DFT results

compound; case; theory; remark; transition-state energy referenced to the vapour-phase reactant [eV]
*CH3CH2OH → *CH3CHOH + *H on CH2CHCHCH2*-precovered Ru(0001), 2.0 CH2CHCHCH2* nm⁻²; slab cell with a surface area of 1.02 nm²; optB88-vdW//rev-vdW-DF2; "the same calculation in rev-vdW-DF2 missed its lab check on clean surfaces' barriers; any barrier to entering the layer is left out"; 0.11